First-principles data

crystal & case & functional & closest N-Cu separation at the solute atom [angstrom] & net atomic charge of the N solute (Bader) [e] & V$_{Voronoi}$ of the N solute [Å^3] \\
\hline
N at the Σ17 (410) symmetric tilt grain boundary ([001] tilt axis) in fcc Cu & ground-state solute position, one solute per 0.79 nm² of boundary & r²SCAN & 1.92 & -1.26 & 8.0 \\